Compound, Symmetry, Case, Functional, Remark, Result
gas-phase reaction ZrCl3F + HF → ZrCl2F2 + HCl, -, -, CCSD(T)//ωB97X-D3(BJ), "the same calculation in ωB97M-V missed its lab check on activation energies; its basis overbinds saddles with such heavy atoms, so the barrier is probably too low", enthalpy barrier at 298 K with respect to the free reactants on the singlet potential energy surface -0.9 kJ mol⁻¹
the aqueous cleavage of the Si-Si bond of SiH(SiH3)2-SiH3 (a cluster model of silicon) by HF with acetic acid, -, "3 further explicit waters, etchant at 1 mol/L, its parts already together, associative path", ωB97M-V/C-PCM//B3LYP-D4, this method missed its lab check, free energy of the pre-reaction complex with respect to the isolated reactants at 25 °C 32.1 kJ mol⁻¹
"tetragonal PbTiO3:W (W_Ti at a head-to-tail 90° DW, wall plane (101))", -, "charge +2, defect at (0.5, 0.5, 0.5) of the non-polar parent's cell, one defect per 89 Å² of wall", HSE06 on r2SCAN+rVV10 geometries, "not checked against measurements; the periodic cell distorts the wall's potential step; uncorrected for its images' field, which can attract the wall", energy of attraction between the defect and the domain wall (negative if they repel) 0.109 eV; absolute difference in defect energy between the two domains 0.005 eV
zinc(II) oxide (ZnO), -, "N–H defect pair (N_O–H_i), net spin 1 μB at charge +1 and 0 μB at charge 0, in a metastable form at charge +1", HSE06, such values missed their lab check, "ħΩ (charge +1, +1/0 configuration coordinate) 19 meV; ΔE_rel at q = 0, initial geometry q = +1 1.01 eV; Huang–Rhys factor in charge state 0, starting from the geometry of charge state +1 29; ħΩ (charge 0, +1/0 configuration coordinate) 31 meV; emission FWHM at 0 K for electron capture in charge state +1 0.40 eV"
amorphous ternary oxide containing indium and gallium in a mole ratio of 1 to 5, -, "In atom (neighbours O at 2.15, 2.15, 2.18, 2.20, 2.26 and 2.41 Å; nearest metal Ga at 2.98 Å; 4.31 Å from the defect) at an O vacancy holding one H (charge 0; as H on metal; the missing O was bonded to 4 Ga; nearest metals Ga at 1.9 Å, Ga at 2.1 Å, Ga at 2.5 Å, Ga at 2.5 Å and Ga at 2.6 Å)", r2SCAN, a learned potential made the glass; it may ionize in a larger cell; this form is never the stable one in HSE06, s-channel spin population in the atom's projector augmented-wave sphere 0.006 electrons; p-electron spin moment of the atom within its PAW sphere 0.002 electrons; d component of the site-projected spin magnetisation (PAW sphere) 0.001 electrons
α-aluminum oxide, R-3c, "Ca–La defect pair (Ca_Al–La_Al), charge 0, spin 1/2, about C1 symmetry, nucleus: Al with 6 O at 1.86 to 1.99 Å, 1.86 Å from the atom with the most spin", HSE06, "the sign means little, as η is near 1", ²⁷Al quadrupolar coupling constant -2.70 MHz; EFG asymmetry parameter η 0.93
"polar orthorhombic (space group No. 29) HfO2 with Sr on 3.12% of cation sites, compensating V_O on 1.56% and uncompensated V_O on 3.12% of O sites", -, "stress-free, one quasi-random Hf31SrO61 cell, lowest unconstrained path found for polarization reversal in 32 formula units", r2SCAN+rVV10, the saddle is unconfirmed, transition-state cell volume normalised by the number of cation sites 33.33 Å3; calculated electronic band gap (at the transition state) 1.61 eV
MgCl2(10-14) facet, -, "ligand transfer Cl* + Hacnac → acnac* + HCl (acnac = 4-iminopent-2-en-2-olate), which hands acnac to a top Mg atom (originally bonded to 5 Cl), 1.56 nm² cell", RPBE//r2SCAN+rVV10, not checked against measurements, "adsorption energy of the reactant in the initial state, negative when bound -0.50 eV; reaction energy with products still adsorbed, relative to the separated reactants 1.23 eV; energy change of reaction at infinite separation of reactants and products, using the lowest-energy form of the surface found 0.56 eV"
gas-phase reaction SiCl2(CH3)2 + HCl → SiCl3CH3 + CH4, -, -, CCSD(T)//ωB97X-D3(BJ), -, ΔH_rxn at 298 K -83.8 kJ mol⁻¹
amorphous In2O3 (a-In2O3), -, "O atom (bonded to 4 In at 2.08 to 2.29 Å) (the higher in coupling of 2 such), defect-free, quenched sample 6", LAK on r2SCAN geometries, such values missed their lab check; a learned potential made the glass, NQCC C_Q for ¹⁷O 2.12 MHz
the aqueous cleavage of the Si-N bond of Si(SiH3)2(NH2)-NHSiH3 (a cluster model of silicon-rich nitride) by HF2⁻, -, "3 further explicit waters, etchant at 1 mol/L, associative path", PBE0-D3(BJ)/SMD//B3LYP-D4, "this method missed its lab check; the change with temperature is unreliable; probably overstates the barrier, as another protonated group would leave first; ωB97M-V's Si-N barriers are far below those from measured etch rates", log10 of the per-bond transition state theory rate in s⁻¹ at 80 °C in 1 M etchant 4.2
"amorphous HfO2 with 6.7 OH per 100 Å², then with 6.7 OH per 100 Å² replaced by F", -, "recoil ejection of HfF4 from the surface, kick along the outward normal to the group HfF4 as a whole with ligands that it shared with its neighbours, which has 2 Hf-O and 3 F-Hf bonds to the surface and whose Hf lies 1.90 Å below the highest atom, 1.19 nm² cell at 0 K", r2SCAN, a learned potential made the glass, mean Hf-O bond length between it and the substrate before the kick 2.02 Å; mean F-Hf bond length between it and the substrate before the kick 2.08 Å; mean Hf-F bond length within the group before the kick 2.07 Å; initial net Bader charge of the group -0.20 e; q_Bader of the kicked Hf (before the kick) 2.71 e; average Bader charge on the bonded Hf neighbours prior to recoil 2.67 e
a bilayer of α-In2Se3-type Al2Se3 (fourfold side down) midway between AbBcA BcCaB and AbBcA CaAbC stacking, -, "sites lettered from the bottom, anions in capitals", HSE06-D3(BJ) on r2SCAN+rVV10 geometries, not checked against measurements, electrostatic potential difference (vacuum above minus vacuum below) -3894.1 mV
cubic ruthenium monosilicide (RuSi), Pm-3m, "vacancy-mediated migration of Be, on Ru's site, paired with a vacancy of Ru", PBEsol on r2SCAN geometries, not checked against measurements, impurity–vacancy binding energy (positive if attractive) 0.11 eV
cubic gold (Au), Fm-3m, "vacancy-trapped fluorine, F next to 12 Au", r2SCAN, "it has a very soft mode at the vacancy, so its vibrations are rough", lowest of the three local vibrational mode energies of F (host atoms fixed) 7 meV; ħω_2 of F in the frozen host (ω1 ≤ ω2 ≤ ω3) 7 meV; highest of the three localised-mode energies of fluorine (frozen host) 7 meV
2H-MoS2, P63/mmc, "interstitial H, net spin 1 μB at charge 0 and 0 μB at charge -1", HSE06, -, E(−1/0) - E_VBM 1.15 eV; E_CBM - E(−1/0) 0.18 eV
H2 on the Al/Ir-terminated (110) surface of IrAl at an initial H coverage of 11.7 atoms nm⁻², -, 1.02 nm² cell, rev-vdW-DF2, this method missed its lab check on clean surfaces; it may split as it lands, shift in adsorption energy vs. the clean surface (positive if weaker) -0.02 eV
amorphous Ga-Zn oxide (Ga:Zn = 5:1), -, "O atom (bonded to 2 Ga and 1 Zn at 1.80 to 2.13 Å), defect-free, quenched sample 4", r2SCAN with semicore states, such values missed their lab check; a learned potential made the glass, NQCC C_Q for ¹⁷O 5.82 MHz
amorphous ternary oxide containing indium and zinc in a mole ratio of 1 to 2, -, "O atom (neighbours Zn at 1.89 Å (which has 3 O), Zn at 1.96 Å (4 O), Zn at 2.00 Å (4 O), Zn at 2.05 Å (4 O); 3.11 Å from the defect) at an O vacancy (charge 0; the missing O was bonded to 2 In and 2 Zn; nearest metals In at 1.5 Å, Zn at 1.9 Å, Zn at 2.4 Å, In at 2.5 Å and Zn at 2.9 Å), 1 eV broadening, energy scale calibrated to ZnO's measured peak", r2SCAN with a full core hole, not checked against measurements; a learned potential made the glass; includes a lasting rearrangement of the glass, absolute height of the 1st of 4 peaks in the oxygen K-edge absorption spectrum 0.88 Mb; X-ray absorption cross-section σ at the 2nd of 4 O K-edge peaks 1.11 Mb; O K-edge absorption cross section at the 3rd of 4 peaks 0.47 Mb; O K-edge absorption cross section at the 4th of 4 peaks 0.38 Mb
gaseous SnF(OH)3, -, name: fluorotrihydroxotin, binary-encounter-Bethe (BEB) theory on G0W0 levels//ωB97X-D3(BJ), not checked against measurements, total ionization cross section at an incident electron energy of 200 eV 8.74 Å²; total ionization cross section at an incident electron energy of 500 eV 5.47 Å²; total ionization cross section at an incident electron energy of 1000 eV 3.41 Å²
"hafnium-substituted rock-salt MgO with 2 Mg vacancies, 2 Hf for Mg per 16 formula units", -, "lowest arrangement found, stress-free, space group C2/m, pseudocubic axes a ≤ b ≤ c, single domain at 0 K and fixed strain", LDA, "the same calculation in r2SCAN+rVV10 missed its lab check; r2SCAN+rVV10 misses the rise in permittivity seen in real (Be,Mg)O films", lowest principal value of the static dielectric constant κ 9.63; second-largest eigenvalue of the total (electronic + ionic) dielectric tensor 12.9; largest principal zero-frequency dielectric constant 14.1
(CH3)2NNH2* → CH3N(CH2)NH2* + H* on Rh(111) with 1.3 hfac ligands per nm² preadsorbed, -, "1.57 nm² cell, hfac: hexafluoroacetylacetonate", r2SCAN+rVV10//rev-vdW-DF2, the same calculation in rev-vdW-DF2 missed its lab check on clean surfaces' barriers; the slab's lower magnetic state isn't used, activation barrier relative to the adsorbed reactant 0.65 eV
hexafluoroacetylacetone (enol) adsorbed on a free monolayer of WSe2, -, "coverage 0.66 per nm², intact", r2SCAN+rVV10, -, nearest nonbonded approach of adsorbate C to surface Se 3.42 Å; largest Δr(C–F) upon adsorption 0.019 Å
amorphous ternary oxide containing gallium and zinc in a mole ratio of 1 to 1, -, "Zn atom (bonded to 4 O at 1.93 to 2.03 Å) (the lower in coupling of 2 such), defect-free, quenched sample 4", r2SCAN with semicore states, "such values missed their lab check; a learned potential made the glass; the sign means little, as η is near 1", ⁶⁷Zn quadrupole coupling C_Q (eQV_zz/h) 16.4 MHz
germanium (Ge), -, "C–vacancy defect pair (C_Ge–V_Ge), at the measured lattice, charge -1, spin 1/2, about Cs symmetry, nucleus: Ge with 4 Ge at 2.45 Å, 6.42 Å from the atom with the most spin, mean of 2 alike", HSE06, sensitive to the k-mesh, atomic spin population (Voronoi partitioning) 0.008 electrons; net s-electron spin within the atom's projector augmented-wave sphere 0.001 electrons; atomic p spin population ρp (PAW sphere) 0.005 electrons
substitutional fluorine impurity (F_O) in amorphous InGaZnO4, -, "at an O site originally bonded to Ga at 1.81 Å, Zn at 2.00 Å, In at 2.10 Å", HSE06 (relaxed in HSE06), a learned potential made the glass; not checked against measurements; one site in one model, "Fermi level, counted upwards from the conduction band minimum, at which the ion takes two electrons and parts into a neutral O vacancy and a distant ion (charge +1) 0.32 eV"
"reaction in which H3PO4 cleaves the Mo–N bond of MoO2(OH)-NHMoO2OH, a model fragment of an oxidised molybdenum nitride surface, in an aqueous medium", -, "3 further explicit waters, etchant at 1 mol/L, a path on which the metal first binds the new group", LC-ωPBE-D3(BJ)/SMD//B3LYP-D4, "this method missed its lab check; no saddle was found, so a constrained structure stands in for it; includes the metal's uptake of water; the metal may hold too few waters; forms with a further bridge, which can be much lower, were left out", "ΔG(TS3, Mo–N cleavage) vs. separated reactants at 25 °C -28.6 kJ mol⁻¹"
zinc-blende boron nitride, -, "Be–vacancy defect pair (Be_B–V_B), in its lowest form at each charge", r2SCAN, the pair may not be bound; not checked against measurements, "defect relaxation volume in charge state -1 at EF = E_VBM 4.1 Å3; defect relaxation volume in charge state -1 at EF = E_CBM 3.6 Å3; lower bound over defect orientations of the formation energy change per unit tensile biaxial strain in the (001) plane, charge -1, Fermi level at VBM -170 meV/%; maximum dE_f/dε over defect orientations for biaxial tensile strain in the (001) plane, q = -1, EF at the VBM -136 meV/%; minimum ∂E_form/∂ε over orientations, uniaxial tension along [110] with lateral relaxation, charge state -1, Fermi level at Ev -86 meV/%; max ∂E_form/∂ε for [110] uniaxial stress, tension positive, maximum taken over orientations, charge state q = -1, εF = VBM -51 meV/%"
added Ge atom in a-ZrO2, -, mean over cells' lowest sites, PBEsol on r2SCAN geometries, not checked against measurements; a learned potential made the glass; charge or spin leaves the guest in some cells, E(0/+2) - E_VBM 2.81 eV
amorphous ternary oxide containing indium and gallium in a mole ratio of 2 to 1, -, "O atom (bonded to 3 In and 1 Ga; 3.25 Å from the defect) at an O vacancy (charge 0; the missing O was bonded to 2 In and 1 Ga; nearest metals Ga at 1.5 Å, In at 1.9 Å, In at 2.4 Å, In at 3.2 Å and Ga at 3.3 Å)", HSE06 on r2SCAN geometries, "such values missed their lab check; a learned potential made the glass; the sign means little, as η is near 1", NQCC C_Q for ¹⁷O 2.88 MHz
"aniline adsorbed on fluorinated bixbyite Y2O3(111), with 9.3 F per nm²", -, "coverage 0.52 per nm², intact", RPBE-D3//r2SCAN+rVV10, not checked against measurements; one of several forms of this termination, ΔE_ads (negative means binding) -0.94 eV
aluminum nitride (AlN), -, "Zr–vacancy defect pair (Zr_Al–V_N), charge +1, spin 1/2, about Cs symmetry, nucleus: N with 4 Al at 1.88 to 1.89 Å, 3.7 Å from the atom with the most spin, mean of 2 alike", r2SCAN on HSE06 geometries, -, ¹⁴N quadrupole coupling constant e²qQ/h 0.21 MHz; atomic spin population (Voronoi partitioning) 0.032 electrons